DFT results

With MACE-MPA-0 (machine-learned potential), we obtain for Ba3Ag5 in Cmcm a formation energy of -0.3 eV/atom.
With HISS, we obtain for a sheet of VOBr2 in Immm (1 layer) a calculated band gap of 1.5 eV.
Calculations on a phosphorus-for-antimony substitution in hexagonal Zr5Sb3As in P6_3/mcm, no. 193 (1 in 12) with r2SCAN+SOC yield a density of states within about 0.4 eV of the Fermi level of 0.521 states/eV per atom.
Calculations on monoclinic Ti2KCsO12I2 in C2, no. 5 with optPBE-vdW (remark: doubtful: it includes the strain energy of another functional's geometry) yield an energy of mixing from CsTiO6I and KTiO6I in the P312 structure of 10.92 meV/atom.
With HSE06 hybrid DFT, we obtain for rhombohedral CuSr2Ba in R-3m, no. 166 (remark: doubtful: it includes the strain energy of another functional's geometry) a formation energy of 0.0 eV/atom.
Calculations on rhombohedral AlIn4As3Sb2 in R3m, no. 160 with optPBE-vdW yield a density of states within about 0.2 eV of the Fermi level of 0.041 states/eV per atom.
With MS-B86bl, we obtain for cubic CuBa2PoO6 in Fm-3m, no. 225 a density of states within about 0.4 eV of the Fermi level of 0.247 states/eV per atom.
With r2SCAN meta-GGA, we obtain for a neutral nickel-on-chlorine antisite in trigonal RhNiKCl6 in P312, no. 149 (27-atom cell) a calculated gap between filled and empty levels of 0.673 eV.
Calculations on monoclinic InPt2Y in P2_1/m, no. 11 with r2SCAN+SOC (remark: doubtful) yield a density of states within about 0.2 eV of the Fermi level of 0.504 states/eV per atom.
With HSE03, we obtain for the (11-20) trigonal Si5C3 surface in P3m1, no. 156 (7.9 Å film) a density of states within about 0.2 eV of the Fermi level of 0.205 states/eV per atom.
Calculations on a lithium-for-tantalum substitution in rhombohedral TaLaBa2O6 in R-3, no. 148 (1 in 4) with N12 yield a net spin moment of the cell of 3.999 μB and a largest spin moment on one atom of 0.448 μB.
With DFT (PBEsol), we obtain for a neutral germanium-on-carbon antisite (site 2 of 2) in orthorhombic Ge3Si2C3 in Fmm2, no. 42 (40-atom cell) a calculated widest gap near the Fermi level of 0.253 eV and a calculated gap between filled and empty levels of 0.253 eV.